## Tl2PdHgCl6 [C2/m], (010) surface, 10.2 Å film
HSE12s results
ionization energy: 7.46 eV

## monoclinic Ga2AlN2As [Pm]
AM05 results
density of states within about 0.4 eV of the Fermi level: 0.081 states/eV per atom

## tetragonal Zr4FeCu3 [P4/mmm], Va_Fe (q = 0), supercell size: 32 atoms
DFT-r2SCAN results
mean outward shift of the defect site's first shell of neighbours: -0.040 Å
largest shift of a host atom: 0.167 Å

## TiNiAl5 [P4/mmm]
MS-PBEl results
calculated band gap: 0.00 eV